HSE06+SOC run on CaBiCuS3 (P21/m) finished: undoped Seebeck coefficient (600 K) = -271 μV/K, undoped Seebeck coefficient (900 K) = -149 μV/K
r2SCAN run on Sr2CuO2Br (R-3m) finished: computed least direct gap = 2.88 eV
r2SCAN run on Cr2NiB2 (Immm), evaluated at temperature T = 300 K finished: lattice thermal conductivity within one 100 nm grain (a) = 18 W/(m K), lattice thermal conductivity within one 100 nm grain (b) = 19 W/(m K), lattice thermal conductivity within one 100 nm grain (c) = 16 W/(m K)
r²SCAN+SOC run on ScAgGe (P-62m) (remark: The undoped crystal's own electrons and holes change the coefficient by 10 μV/K or more up to 10²⁰ per cm³ at 300 K, up to 10²¹ at 600 K and up to 10²¹ at 900 K, and the second set's often at heavier doping and lower temperature too. Those values, of which some even have their sign reversed, hang on the overlap, and on giving electrons and holes the same relaxation time. r2SCAN can close a real gap. HSE06 gives these bands no gap) finished: undoped conductivity over relaxation time (a, 300 K) = 18 ×10¹⁸ per Ω m s, undoped conductivity over relaxation time (a, 600 K) = 21 ×10¹⁸ per Ω m s, undoped conductivity over relaxation time (a, 900 K) = 25 ×10¹⁸ per Ω m s, undoped conductivity over relaxation time (c, 300 K) = 70 ×10¹⁸ per Ω m s, undoped conductivity over relaxation time (c, 600 K) = 75 ×10¹⁸ per Ω m s, undoped conductivity over relaxation time (c, 900 K) = 83 ×10¹⁸ per Ω m s